Calculated properties

Formula  Case  Functional  Result
CsCl-type RhAl(110) with one adsorbed S atom per cell  100 Å² surface cell  r²SCAN  average Al–S bond length between deposited atoms and the substrate 2.28 Å; average Rh–S bond length between deposited atoms and the substrate 2.69 Å
θ-CuAl₂(110) (Al-term.) + 1 S(ads) per cell  cut with its top layer 1.35 Å above the next (Al) layer, termination variant 1, 163 Å² surface cell  r²SCAN  average Al–S bond length between deposited atoms and the substrate 2.23 Å